DFT results

* In diffusion along the Σ5 (210)[001] symmetric tilt grain boundary in fcc Ir: r²SCAN (remark: this method missed its lab check) migration barrier of the pair of substitutional In and a vacancy on Ir sites (along [001]) 2.62 eV, migration barrier of the pair of substitutional In and a vacancy on Ir sites (along [1-20]) 2.88 eV, migration barrier of the In interstitial or interstitialcy (along [001]) 1.95 eV, migration barrier of the In interstitial or interstitialcy (along [1-20]) 2.64 eV